First-principles data

With DFT-PBEsol, we obtain for LiYAuGa (F-43m) a computed VBM–CBM gap of 0.3 eV.